r2SCAN ΔSCF on r2SCAN+rVV10 geometries predicts that an F atom (bonded to Ir of the surface) of reacted hexafluorobutadiene (split into F (on Ir) and C4F5 (on Ir and O)) on (2×2)-O_fcc/Ir(111) at θ_O = 0.25 (adsorption density 0.98 nm⁻²) (remark: its lab check passed, but had no case like this; other products may be lower) has a F 1s BE (vs. E_F, one-point calibration to experiment) of 682.05 eV.
transition-state theory on HSE06-D3(BJ)//r2SCAN+rVV10 gives the reaction O-H* + RuO4 → O-RuO3(OH)* at a full inhibitor layer of CF3COOH (bound by CF3COOH + OH* → C2O2F3* + H2O; 3.4 per nm²), less one molecule per cell, on amorphous SiO2 with 4.1 OH per nm² (1.45 nm² cell, gas at 10 Pa) (remark: not checked against measurements; one patch of a glass that a learned potential made; the slab has a lower form; with estimated vibrations) a k_B T² d ln k/dT for the reaction from the adsorbed state at 250 °C of 1.29 eV, a log10 of the first-order rate constant for reaction of the adsorbed species, in s⁻¹, at 250 °C of -1.3, a log10 of the backward rate constant (s⁻¹) at 250 °C of 11.5 and a log10 of the forward rate per site in s⁻¹ at 250 °C, ignoring the reverse reaction of -8.6.